1. Ru₃Pd₃Ge₂Si (P6̄): PET-OMAD-S (machine-learned potential) bulk modulus 200 GPa
2. Al2AgCu5 (P4/mmm): PET-OMat-S (machine-learned potential) bulk modulus 122 GPa